First-principles data

| crystal | space group | functional | result |
|---|---|---|---|
| tetragonal Mg3Sn2ZnO6 | P4mm, no. 99 | rev-vdW-DF2 | heat of formation -1.9 eV per atom |
| ZnCdTeSe | P4/mmm | DFT (PBEsol) | density of states N(E) averaged over approximately EF ± 0.2 eV 0.413 states/eV per atom; average Fermi velocity 5.046 10⁵ m/s |